DFT results

Within hybrid DFT (HSE06), Ta3NbW2Co2 (Pmm2) (remark: doubtful: a missing or small moment may come from starting with too little spin, or none) is found to have an enthalpy of formation of 0.10 eV atom⁻¹.
Within DFT (PBEsol), Zr6IrCo (#139) is found to have a mean atomic volume of 19.3 Å3/atom.
NiAs-type scandium monotelluride (#194) (-1.5% biaxial strain in the (10-10) plane) was studied in LAK (remark: doubtful), where its mean Fermi velocity ⟨v_F⟩ equals 2.768 10⁵ m/s.
Cr2Ir (Cmcm) (+3% biaxial strain in the (001) plane) was studied in DFT (r2SCAN), where its maximum distance from Cr to its first-shell neighbors equals 2.984 Å and its perpendicular strain ε_⊥ along the (001) normal equals -2.578 %.
Within DFT (PBEsol), YFeB (#129) (+1% biaxial strain in the (001) plane) is found to have a cell parameter a of 3.561 Å, a unit cell dimension c of 7.444 Å, a density of 5.474 g/cm3, an average nearest-neighbor distance of 2.285 Å, a shortest center-to-vertex distance in the Y coordination polyhedron of 2.828 Å and a maximum distance from Y to its first-shell neighbors of 2.852 Å.
Within MACE-MPA-0 (machine-learned potential), Hf2Zr2TiS10 (#160) is found to have a mean atomic volume of 18.0 Å3/atom.
Within DFT (r2SCAN), Lu2TiNbO7 (#63) is found to have an enthalpy of formation of -3.28 eV atom⁻¹.
YAlTa2O8 (#82) was studied in MACE-MPA-0 (machine-learned potential) (remark: without LO-TO splitting), where its highest-frequency Γ mode without LO–TO splitting equals 802 cm^-1.
Within HSEsol, Co5Ni (Cmmm) (+1.6% uniaxial strain along [100]) is found to have a calculated band gap E_g of 0.00 eV.
Within DFT (PBEsol), Pd2Al (C2/m) is found to have an enthalpy of formation of -0.79 eV atom⁻¹.
Within DFT (r2SCAN), Y2FeAu (#123) (remark: doubtful) is found to have a net spin moment of 0.49 μ_B/atom.
MoCrPt6 (#123) was studied in DFT (LDA) (remark: doubtful: it includes the strain energy of another functional's geometry), where its enthalpy of formation equals -0.19 eV atom⁻¹.